Within DFT-r2SCAN, KGdSSe (R3m, rhombohedral) is found to have an incompressibility of 41 GPa.
Within optB88-vdW, KZnBi intermetallic (P4/nmm, tetragonal) is found to have a cell volume per atom of 32 Å^3/atom.
Within DFT (LDA), ScNi2Cd (Fm-3m) is found to have a calculated E_gap of 0.0 eV.
Within DFT-HSE06, RbNiO₆I (P312, trigonal) (at 3 GPa) is found to have a relative volume change of -4.939 %.